Calculated properties

We ran DFT (r2SCAN) on NiIrAs6 (C2/m) and found that its Fermi-level DOS projected onto Ni 3d orbitals (per eV per Ni atom) is 0.85, its Fermi-level DOS projected onto Ir 5d orbitals (per eV per Ir atom) is 0.33, its Fermi-level DOS projected onto As 4s orbitals (per eV per As atom) is 0.067 and its Fermi-level DOS projected onto As 4p orbitals (per eV per As atom) is 0.23.